First-principles data

compound  space group  theory  density [g/cm^3]  energy relative to competing phases [meV per atom]  cohesive energy E_c [eV per atom]  N(E_F) [per eV per atom]
BaSr3Al2Ir2SbAsO6  #99  r2SCAN  7.29  87  5.54  0.22
Fe4Ni3  P-1  r2SCAN  8.39  29  4.72  0.69